[LDA] zirconium titanium silicide (ZrTiSi₂) (space group Pmn2₁, orthorhombic): density of states within about 0.4 eV of the Fermi energy = 0.353 states/eV per atom
[PBE] NiAs-type MoN: density of states within about 0.4 eV of the Fermi energy = 0.729 states/eV per atom
[r²SCAN+rVV10] kotulskite (PdTe), silver-for-palladium substitution, 1 out of 16: density of states within about 0.4 eV of the Fermi energy = 0.498 states/eV per atom
[GFN1-xTB (tight binding)] Ge7C (space group P-43m), neutral Ge vacancy (next to 4 Ge), 32-atom cell: density of states within about 0.4 eV of the Fermi energy = 0.303 states/eV per atom
[PBEsol] TaNbN (space group P3m1), neutral Ta vacancy, 27-atom cell: density of states within about 0.4 eV of the Fermi energy = 0.453 states/eV per atom
[PBEsol] LiPtF6 (space group R-3) (remark: doubtful): density of states within about 0.4 eV of the Fermi energy = 0.589 states/eV per atom
[PBEsol] WGeSi (space group Cm): density of states within about 0.4 eV of the Fermi energy = 0.214 states/eV per atom
[PBEsol] titanium cobalt nickel silicide (TiCo₂NiSi₅) (space group Imm2, orthorhombic), neutral vacancy on the silicon sublattice (next to 3 Co, 1 Ni and 6 Si), supercell size: 36 atoms: density of states within about 0.4 eV of the Fermi energy = 0.430 states/eV per atom
[vdW-DF-cx] CNTaZr (space group P4/mmm, tetragonal): density of states within about 0.4 eV of the Fermi energy = 0.321 states/eV per atom
[PBE] hafnium titanium nitride (HfTi₅N₆) (space group P1̄, triclinic), lead-for-titanium substitution (site 1 of 3), 1 out of 15: density of states within about 0.4 eV of the Fermi energy = 0.419 states/eV per atom
[r2SCAN] intermetallic CoRu₂Al₃ (space group P3̄m1, trigonal) (remark: doubtful): density of states within about 0.4 eV of the Fermi energy = 0.554 states/eV per atom
[r²SCAN+rVV10] GeMoSi₇W₃ (space group Cm, monoclinic), neutral vacancy on the silicon sublattice (site 7 of 7), supercell size: 36 atoms: density of states within about 0.4 eV of the Fermi energy = 0.300 states/eV per atom
[vdW-DF-cx] AsCNb₂ MAX phase, neutral vacancy on the arsenic sublattice, supercell size: 32 atoms: density of states within about 0.4 eV of the Fermi energy = 0.402 states/eV per atom
[AM05] hafnium niobium nitride (Hf₄NbN₅) (space group R3̄m, rhombohedral): density of states within about 0.4 eV of the Fermi energy = 0.309 states/eV per atom
[r²SCAN+rVV10] tantalum tungsten selenide (TaWSe₄) (space group P3̄m1, trigonal), arsenic-for-selenium substitution (site 4 of 4), 1 out of 24: density of states within about 0.4 eV of the Fermi energy = 0.348 states/eV per atom
[r2SCAN] tantalum niobium nitride (TaNbN₂) (space group Amm2, orthorhombic), at a (112̄0) biaxial strain of +3%: density of states within about 0.4 eV of the Fermi energy = 0.160 states/eV per atom
[PBEsol] scandium rhodium boride (ScRh₃B) (space group Pm3̄m, cubic): density of states within about 0.4 eV of the Fermi energy = 0.526 states/eV per atom
[PBEsol] TiCrP (space group P-62m), Nb substituting for Cr, 1 in 9: density of states within about 0.4 eV of the Fermi energy = 0.648 states/eV per atom
[LDA] tungsten molybdenum chromium nitride (W₂MoCrN₄) (space group P3̄m1, trigonal), neutral vacancy on the tungsten sublattice, supercell size: 32 atoms (remark: doubtful): density of states within about 0.4 eV of the Fermi energy = 0.508 states/eV per atom, spin polarization P close to the Fermi level = 2.74 %, maximum site-projected spin moment = 1.742 Bohr magnetons
[rVV10] Pt8In2As (space group P4/mmm): density of states within about 0.4 eV of the Fermi energy = 0.473 states/eV per atom
[PBEsol] niobium platinum silicide (NbPt₂Si₃) (space group Pmc2₁, orthorhombic): density of states within about 0.4 eV of the Fermi energy = 0.306 states/eV per atom
[PBE] intermetallic Au₅InSn₆ (space group C2/m, monoclinic), lead-for-tin substitution (next to 6 Au), 8.33% Pb substitution: density of states within about 0.4 eV of the Fermi energy = 0.414 states/eV per atom
[PBE+D3(BJ)] WVS2Se2 (space group P-6m2), P substituting for Se, 1 in 8: density of states within about 0.4 eV of the Fermi energy = 0.370 states/eV per atom, spin polarization P close to the Fermi level = 4.49 %, maximum site-projected spin moment = 0.528 Bohr magnetons
[PBE] CN₇Nb₈ (space group P3̄m1, trigonal): density of states within about 0.4 eV of the Fermi energy = 0.273 states/eV per atom, energy relative to the composition-weighted average of NbN and NbC in their P63/mmc forms = -13.87 meV/atom
[PBEsol] CSi₃Sn₂ (space group P3m1, trigonal): density of states within about 0.4 eV of the Fermi energy = 0.158 states/eV per atom
[LDA] AlAu₃LaSi (space group P2/m, monoclinic): density of states within about 0.4 eV of the Fermi energy = 0.385 states/eV per atom
[PBEsol] Ge₄Si₃Sn (space group Cm, monoclinic): density of states within about 0.4 eV of the Fermi energy = 0.099 states/eV per atom
[revPBE] FeRu (space group P4/mmm): density of states within about 0.4 eV of the Fermi energy = 1.386 states/eV per atom
[PBE] Pd4Al3Ge (space group R3) (remark: doubtful): density of states within about 0.4 eV of the Fermi energy = 0.222 states/eV per atom
[PBEsol] hafnium titanium silicide (HfTi₇Si₈) (space group Pm, monoclinic): density of states within about 0.4 eV of the Fermi energy = 0.389 states/eV per atom
[PBEsol] shandite-type In₂Ni₃S₂: density of states within about 0.4 eV of the Fermi energy = 0.492 states/eV per atom
[PBE] marcasite FeTe2 (space group Pnnm), neutral Fe vacancy, 24-atom cell: density of states within about 0.4 eV of the Fermi energy = 0.485 states/eV per atom, spin polarization P close to the Fermi level = -4.68 %, total magnetic moment per cell = 0.622 Bohr magnetons, maximum site-projected spin moment = 0.125 Bohr magnetons